Calculated properties

compound; symmetry; method; result
Sr₂PtAs₂; C2/m, monoclinic; r2SCAN+rVV10; "L* 66; CIELAB a* (+ red, − green) 2; CIE 1976 b* coordinate -3; C* (CIELAB color) 4"
MgPd₆Zn₅; Cmmm, orthorhombic; r2SCAN meta-GGA; (ρλ)_max (worst transport axis) 16.4 ×10⁻¹⁶ Ω m²
Ge₂VF₈; P-1, triclinic; r2SCAN+U+rVV10 shifted to the HSE06 gap; "refractive index at 589 nm for light polarized almost perpendicular to the bc plane 1.68; principal refractive index at 589 nm (13° from b) 1.82; refractive index at 589 nm at 7° to the c axis 1.86"
C9H6N6; P-1; r2SCAN+rVV10; "energy above the convex hull 249 meV/atom; crystal binding energy relative to isolated atoms 5.26 eV/atom; calculated density 1.63 g/cm³"